Simulation summary

compound & symmetry & case & functional & remark & result \\
\hline
hafnium(IV) carbide (HfC) & Fm3̄m, cubic & Mg diffusing by the vacancy mechanism, on Hf's site, paired with a vacancy of Hf & RPBE on r2SCAN geometries & not checked against measurements; a lower path may be missing; activation energies built on it missed their lab check & migration barrier in all three dimensions 4.78 eV; energy of the highest solute–vacancy exchange transition state above the lowest-energy solute–vacancy pair 2.32 eV \\
Al1 Os1 & Pm3̄m, cubic & Ca diffusing by the vacancy mechanism, on Os's site, paired with a vacancy of Os & PBEsol on r2SCAN geometries & not checked against measurements; an upper bound; activation energies built on it missed their lab check & migration barrier in all three dimensions 2.96 eV; energy of the highest solute–vacancy exchange transition state above the lowest-energy solute–vacancy pair 0.73 eV \\
diffusion of the pair of substitutional S and a vacancy on Si sites in bulk tetragonal MoSi2 & - & - & DFT-PBEsol & the same calculation in r2SCAN missed its lab check & migration energy 1.12 eV \\
columbium carbide (NbC) & Fm3̄m, cubic & diffusion of interstitial Rh & optB86b-vdW on r2SCAN geometries & not checked against measurements & migration barrier in all three dimensions 1.83 eV; solution energy at the highest saddle point, relative to bulk Rh 8.78 eV \\